Simulation summary

Compound & Symmetry & Theory & Wavenumber of the lowest-lying optical phonon at the Brillouin zone centre (negative if imaginary) [cm^-1] \\
\hline
LaTaN2O & Pbcm & DFT-PBEsol & 31.38 \\